We ran r²SCAN on Ca8Pd2Au [Cm] and found that its density of electronic states at εF is 0.63 per eV per atom.

We ran r²SCAN on Hf6PtSb2 [P-62m] and found that its density of electronic states at εF is 0.49 per eV per atom.

When Ca7Ga3N2 [Cmmm] is calculated with r²SCAN, the density of electronic states at εF is 0.46 per eV per atom.

We ran r²SCAN on ScTiN [Pnma] and found that its density of electronic states at εF is 0.51 per eV per atom.

When Ca5Ag2Bi5 [C2/m] is calculated with r2SCAN+rVV10, the density of electronic states at εF is 0.28 per eV per atom.

When CaBi4Cu3O12 [Im-3] is calculated with r2SCAN+U, the density of electronic states at εF is 0.13 per eV per atom.

When LiPt [P-6m2] is calculated with r²SCAN, the density of electronic states at εF is 0.28 per eV per atom.

We ran r²SCAN on Ti2PdC [P6_3/mmc] and found that its density of electronic states at εF is 0.84 per eV per atom.

We ran r²SCAN on V5Ir2Pt4 [Pbam] and found that its density of electronic states at εF is 0.65 per eV per atom.

We ran r²SCAN on Ti4Pd4Au [I4/mmm] and found that its density of electronic states at εF is 0.90 per eV per atom.

We ran r²SCAN on CrMnP2 [P21/m] and found that its density of electronic states at εF is 0.43 per eV per atom.

When FeIr2Al8 [Immm] is calculated with r²SCAN, the density of electronic states at εF is 0.17 per eV per atom.

When Li3PaTi2Te6 [C2/m] is calculated with r2SCAN+rVV10, the density of electronic states at εF is 0.066 per eV per atom.

When La8IrAl2 [C2/m] is calculated with r²SCAN, the density of electronic states at εF is 0.90 per eV per atom.

When Ti2MoC2 [C2/m] is calculated with r²SCAN, the density of electronic states at εF is 0.51 per eV per atom.

We ran r²SCAN on SrCa2 [P-3m1] and found that its density of electronic states at εF is 1.03 per eV per atom.

When AlRhO2 [P63/mmc] is calculated with r²SCAN, the density of electronic states at εF is 0.46 per eV per atom.

We ran r²SCAN on Sr2AuIn5 [Cmcm] and found that its density of electronic states at εF is 0.37 per eV per atom.

We ran r²SCAN on ZrCo6Sn6 [P6/mmm] and found that its density of electronic states at εF is 0.34 per eV per atom.

When Nb6Mo2Ga [P-3m1] is calculated with r²SCAN, the density of electronic states at εF is 0.59 per eV per atom.

When CaAgAuGa2 [Imm2] is calculated with r²SCAN, the density of electronic states at εF is 0.47 per eV per atom.

When AgTe2Se3 [Immm] is calculated with r2SCAN+rVV10, the density of electronic states at εF is 0.41 per eV per atom.

We ran r²SCAN on Sr3Ga4Al2 [P-6m2] and found that its density of electronic states at εF is 0.42 per eV per atom.

When Ti6IrTe2 [P-62m] is calculated with r²SCAN, the density of electronic states at εF is 0.76 per eV per atom.